When Au5Ca6 (Immm, orthorhombic) is calculated with r²SCAN, the elastic constant (C44) is 16.6 GPa, the elastic constant (C55) is 21.3 GPa and the elastic constant (C66) is 16.2 GPa.